First-principles data

compound	space group	system	theory	remark	result
zinc-blende gallium arsenide	F4̄3m	arsenic antisite on the gallium site next to an oxygen dopant on an arsenic site, charge 0, spin 1/2, about C3v symmetry, nucleus: As with 4 Ga at 2.45 to 2.51 Å, 4.54 Å from the atom with the most spin, mean of 6 alike	PBEsol on HSE06 geometries	this charge is never the stable one; the cell is far too small for this state	quadrupole coupling eQVzz/h of ⁷⁵As -28.3 MHz; net spin on the atom (in its Voronoi cell) 0.013 electrons
wurtzite GaN	P63mc	As on N's site next to Fe on Ga's site, charge +2, spin 5/2, about Cs symmetry, nucleus: As with 1 Fe at 2.32 Å and 3 Ga at 2.35 to 2.42 Å, part of the defect, 2.32 Å from the atom with the most spin	HSE	a state with opposed spins is lower; not HSE06's ground state	quadrupole coupling eQVzz/h of ⁷⁵As -229 MHz; field-gradient asymmetry η 0.28; net spin on the atom (in its Voronoi cell) 0.174 electrons; net s spin on the atom (in its PAW sphere) 0.003 electrons; net p spin on the atom (in its PAW sphere) 0.098 electrons; net d spin on the atom (in its PAW sphere) 0.004 electrons